| Compound | Space group | Theory | Remark | Lowest zone-center optical phonon frequency (negative if imaginary) [cm⁻¹] |
|---|---|---|---|---|
| MnFe$_2$Ni$_3$ | P4/mmm, No. 123 | DFT-HSE06 | doubtful: the result may have an error that comes from the set-up or the analysis | -312.1 |
| KNaAg$_2$Se$_2$ | P$\bar{3}$m1, No. 164 | DFT-PBEsol | - | 45.89 |